r2SCAN+U gives Cs2TlPu3O12 [C2/m] a mean Bader basin volume (Cs) of 38.2 Å³, a mean Bader basin volume (Tl) of 17.5 Å³, a mean Bader basin volume (Pu) of 14.0 Å³ and a mean Bader basin volume (O) of 15.8 Å³.
r2SCAN+rVV10 gives SnCa₃Te₄ [P4/mmm, tetragonal] a mean Bader basin volume (Ca) of 14.8 Å³, a mean Bader basin volume (Sn) of 25.6 Å³ and a mean Bader basin volume (Te) of 46.6 Å³.
r2SCAN gives In₄Pd₂RhCa [R3̄m, rhombohedral] a mean Bader basin volume (Ca) of 16.4 Å³, a mean Bader basin volume (Rh) of 18.4 Å³, a mean Bader basin volume (Pd) of 22.0 Å³ and a mean Bader basin volume (In) of 22.7 Å³.
r2SCAN gives AcGaZrO5 [C2/c] a mean Bader basin volume (Ga) of 9.0 Å³, a mean Bader basin volume (Ac) of 21.8 Å³, a mean Bader basin volume (Zr) of 10.0 Å³ and a mean Bader basin volume (O) of 15.0 Å³.
r2SCAN+U gives double perovskite Ca2FeWO6 [P21/c] a mean Bader basin volume (Ca) of 11.4 Å³, a mean Bader basin volume (Fe) of 9.2 Å³, a mean Bader basin volume (W) of 8.4 Å³ and a mean Bader basin volume (O) of 12.9 Å³.
r2SCAN gives Tl₅Lu₃ [Cmcm, orthorhombic] a mean Bader basin volume (Lu) of 17.6 Å³ and a mean Bader basin volume (Tl) of 30.3 Å³.
r2SCAN+U gives NiCuP₂O₇ [P1̄, triclinic] a mean Bader basin volume (Cu) of 10.2 Å³, a mean Bader basin volume (Ni) of 9.1 Å³, a mean Bader basin volume (P) of 2.7 Å³ and a mean Bader basin volume (O) of 13.2 Å³.
r2SCAN predicts that EuVO₈Se₂ [P1̄, triclinic] has a mean Bader basin volume (Eu) of 14.7 Å³, a mean Bader basin volume (V) of 6.8 Å³, a mean Bader basin volume (Se) of 14.5 Å³ and a mean Bader basin volume (O) of 14.0 Å³.
r2SCAN gives Pt₂Pd [I4/mmm, tetragonal] a mean Bader basin volume (Pd) of 13.9 Å³ and a mean Bader basin volume (Pt) of 15.8 Å³.
r2SCAN gives ordered Zr₀.₅Ti₀.₅Ag₂ [P4/mmm, tetragonal] a mean Bader basin volume (Zr) of 15.5 Å³, a mean Bader basin volume (Ti) of 11.8 Å³ and a mean Bader basin volume (Ag) of 20.2 Å³.
r2SCAN predicts that Ba2Cu3Si5 [Ibam] has a mean Bader basin volume (Ba) of 23.5 Å³, a mean Bader basin volume (Cu) of 15.7 Å³ and a mean Bader basin volume (Si) of 19.2 Å³.
r2SCAN predicts that IrPa₃Cs₂O₁₂ [C2/m, monoclinic] has a mean Bader basin volume (Cs) of 41.9 Å³, a mean Bader basin volume (Pa) of 16.0 Å³, a mean Bader basin volume (Ir) of 10.0 Å³ and a mean Bader basin volume (O) of 17.0 Å³.
r2SCAN+rVV10 gives LaPoCl [P4/nmm] a mean Bader basin volume (La) of 22.2 Å³, a mean Bader basin volume (Po) of 42.5 Å³ and a mean Bader basin volume (Cl) of 24.2 Å³.
r2SCAN gives Ra₂CaB₂O₆ [C2/m, monoclinic] a mean Bader basin volume (Ra) of 26.2 Å³, a mean Bader basin volume (Ca) of 11.4 Å³, a mean Bader basin volume (B) of 1.6 Å³ and a mean Bader basin volume (O) of 15.4 Å³.
r2SCAN predicts that Be₂NaCs₃H₈ [P3̄m1, trigonal] has a mean Bader basin volume (Cs) of 36.6 Å³, a mean Bader basin volume (Na) of 10.3 Å³, a mean Bader basin volume (Be) of 2.2 Å³ and a mean Bader basin volume (H) of 14.4 Å³.
r2SCAN+rVV10 gives SrCuSb2 [P4/nmm] a mean Bader basin volume (Sr) of 19.4 Å³, a mean Bader basin volume (Cu) of 15.6 Å³ and a mean Bader basin volume (Sb) of 34.3 Å³.